Q: What does r²SCAN ΔSCF give for yttrium substituting for hafnium complexed with sulfur substituting for oxygen (YHf–SO) in monoclinic HfO2 (charge +1, on the O site with 3 Hf at 2.04 to 2.14 Å, atom: S with 1 O at 1.71 Å, 3 Hf at 2.51 to 2.67 Å and 1 Y at 2.71 Å, part of the defect) (remark: such values missed their lab check, which had only other elements)?
A: The S 2p BE shift referenced to the sulfur-on-oxygen defect with charge 0 is 2.86 eV, the S 2p BE shift due to initial-state effects, relative to the S-on-O defect at q = 0 is 2.80 eV and the S 2p XPS shift due to final-state effects (referenced to sulfur substituting for oxygen in the 0 charge state) is 0.06 eV.

Q: What does HSE06 ΔSCF on r²SCAN geometries give for Ag on Zn's site in zinc-blende ZnS (F-43m) (charge -1, atom: S with 3 Zn at 2.28 Å and 1 Ag at 2.49 Å, 2.5 Å from the defect) (remark: such values missed their lab check, which had only other elements)?
A: The EB(S 2p) − EB(S 2p, perfect crystal) is -0.85 eV.